DFT results

PBE gives HgSbSe2 in #156 a lattice constant a of 4.849 Å, a lattice constant c of 6.915 Å, a density of 5.664 g/cm³ and a mean distance to the nearest neighbour of 2.739 Å.